DFT results

* ordered W0.5Mo0.5O3, ultrathin sheet, in-plane ε_xx = ε_yy = -2.4%: PBE mean distance to the nearest neighbour 1.789 Å, height between the outermost atoms 6.748 Å, longest distance from W to its first shell of neighbours 1.914 Å